* Eu2GaTaO6 (P2_1/c, monoclinic): DFT (PBE) maximum magnetic moment on an individual atom 6.62 μ_B, saturation magnetic polarisation Js 0.00 T, magnetic energy difference ΔE = E_other − EFM (lowest-energy other order) 0.0 meV per magnetic atom
* Ba2V5O9 (P4/mmm, tetragonal), spin polarisation off: DFT (PBE) D_calc 6.09 g/cc, E_coh 6.13 eV per atom, density of states at the Fermi energy 0.31 per eV per atom
* CdCl2-type MnCl2, gap: HSE06, wavelength: 589, thickness: 500: r2SCAN+U+rVV10 with independent particles and HSE06's gap, where absorption reaches 1 per μm (remark: by direct transitions alone, 1.12 eV above the indirect gap) optical absorption edge taken at α = 1 μm⁻¹ 5.79 eV
* TaVO4 (I41md): r2SCAN+rVV10 conduction band edge spin splitting 0.84 eV
* Lu4O4SeS (C2/c): DFT (PBE) net magnetization 0.00 μ_B/atom
* PSBr3 (Pa-3, cubic): r2SCAN+D4 net magnetization 0.00 μ_B/atom
* Si-V: r2SCAN+rVV10 D_calc 3.14 g/cc, E_coh 4.41 eV per atom, density of states at the Fermi energy 0.351 per eV per atom [experiment: Si (Fd-3m): density 2.3 g/cm³ (bulk); Si (diamond, Fd-3m): cohesive energy 4.55 eV per atom]
* LaCo3Cu2As3 (Cmcm, orthorhombic), spin polarisation off: DFT (r2SCAN) cell volume per atom 15.1 A^3/atom